| Crystal | Case | Method | Remark | ¹¹⁵In quadrupolar coupling constant C_Q [MHz] |
|---|---|---|---|---|
| amorphous mixed oxide of indium, gallium and zinc in the atomic proportions 2:1:2 | In atom (bonded to 5 O at 2.09 to 2.23 Å), defect-free quenched configuration #6 | LAK on r2SCAN geometries | such values missed their lab check, which had only other elements; a learned potential made the glass | 79 |
| amorphous In-Ga-Zn oxide (In:Ga:Zn = 3:2:1) | In atom (bonded to 5 O; 2.70 Å from the defect) at interstitial H (charge -1; as H on metal; nearest metals Zn at 1.8 Å, In at 1.8 Å, In at 2.7 Å, Zn at 3.3 Å and Zn at 3.3 Å) | LAK on r2SCAN geometries | such values missed their lab check, which had only other elements; a learned potential made the glass; usually not the lowest form at this charge | 202 |